Calculated properties

Task: estimate the harmonic transition-state theory on r²SCAN+rVV10//rev-vdW-DF2 result for the reaction CoCp(CO)2* + H* → Co(CO)2* + CpH* on Al/Co-terminated CoAl(110) (remark: the same calculation in rev-vdW-DF2 missed its lab check on barriers; the energy of spin polarization is rev-vdW-DF2's; only an estimate, as no saddle converged; the slab's lower magnetic state isn't used).
Answer: log10 of the backward rate constant in s⁻¹ (300 °C, per site at unit coverages) 3.4

Task: estimate the harmonic transition-state theory on rev-vdW-DF2 result for Ru(CH₂C(CH)CH₂)(CO)₃* → Ru(CO)₃* + CH₂C(CH)CH₂* on Ru(0001) (remark: this method missed its lab check on barriers; only an estimate, as no saddle converged).
Answer: log10 of the backward rate constant in s⁻¹ (300 °C, per site at unit coverages) 8.4